Simulation summary

| compound | symmetry | method | ΔH_mix relative to InSb (F-43m) and InBi (F-43m) [meV/atom] |
|---|---|---|---|
| cubic Bi3In4Sb | #215 | PBEsol | 3.440 |
| cubic BiIn4Sb3 | #215 | MACE-MPA-0 (machine-learned potential) | 2.543 |